Ag2PdP2O7 [C2/c] was studied in r2SCAN meta-GGA, where its number of 4d electrons per silver atom in filled states equals 9.9, its normalized first moment of the occupied Ag 4d projected density of states about the VBM equals -1.73 eV, its number of 4d electrons per palladium atom in filled states equals 8.6, its normalized first moment of the occupied Pd 4d projected density of states about the VBM equals -1.56 eV, its number of 3p electrons per phosphorus atom in filled states equals 1.1 and its normalized first moment of the occupied P 3p projected density of states about the VBM equals -6.75 eV.